Simulation summary

DFT-r2SCAN gives N2ReZn (space group P63/mmc, #194) a magnetic moment of 0.00 μB per atom.
DFT-r2SCAN predicts that FeMnO6Y2 (space group P21/c, #14) has a magnetic moment of 0.00 μB per atom.
DFT-r2SCAN gives L10 CoNi a magnetic moment of 1.29 μB per atom. Experiment gives Co0.5Ni0.5 (alloy, Fm-3m) a saturation moment per atom of 1.14 μB.
r2SCAN+rVV10 gives wurtzite LiBr (space group P63mc) a magnetic moment of 0.00 μB per atom.
r2SCAN+rVV10 gives bismuth sesquioxide (space group P21/m, #11) a magnetic moment of 0.00 μB per atom.
r2SCAN+rVV10 gives antiperovskite Eu3OSn a magnetic moment of 4.20 μB per atom.
DFT-r2SCAN predicts that CsFeSe4V (space group I-4, #82) has a magnetic moment of 0.00 μB per atom.
optB86b-vdW predicts that tetrafluorodiborane (space group P21/c, #14) has a magnetic moment of 0.00 μB per atom.
DFT-r2SCAN gives Ca2O6OsRh (space group P21/c, #14) (remark: the magnetic order is undecided) a magnetic moment of 0.30 μB per atom.
DFT-PBE predicts that Li2SrTe2 (space group P-3m1, #164) has a magnetic moment of 0.00 μB per atom.
DFT-PBE predicts that LiMgSn (space group P-6m2, #187) has a magnetic moment of 0.00 μB per atom.
DFT-r2SCAN predicts that ThCu2Ge2 (space group I4/mmm) has a magnetic moment of 0.00 μB per atom.
HSE06+D3 predicts that La4O4Se3 (space group Amm2, #38) has a magnetic moment of 0.00 μB per atom.
DFT-r2SCAN predicts that Ga5Ti7 (space group P4/mmm, #123) has a magnetic moment of 0.00 μB per atom.
DFT-r2SCAN predicts that Br3FeK (space group Pnma, #62) has a magnetic moment of 0.00 μB per atom.
r2SCAN+rVV10 gives silver bismuth ditelluride (space group P2/m, #10) a magnetic moment of 0.00 μB per atom.
r2SCAN+U predicts that Fe2O6W (space group Fdd2, #43) has a magnetic moment of 0.00 μB per atom.
DFT-r2SCAN predicts that C2CeMo (space group Pnma, #62) has a magnetic moment of 0.00 μB per atom.
DFT-r2SCAN gives BaSb2Zn2 (space group P-3m1, #164) a magnetic moment of 0.00 μB per atom.
DFT-r2SCAN gives AlBa2CdSi2 (space group Pmm2, #25) a magnetic moment of 0.00 μB per atom.
DFT-r2SCAN predicts that CaClFeO2 (space group C2/m, #12) has a magnetic moment of 0.00 μB per atom.
DFT-HSE06 predicts that yttrium(III) fluoride (space group P63/m, #176) has a magnetic moment of 0.00 μB per atom.
DFT-r2SCAN gives CeCoZn (space group Pnma) a magnetic moment of 0.00 μB per atom.
BEEF-vdW gives Na5NiS4 (space group I-42m, #121) a magnetic moment of 0.00 μB per atom.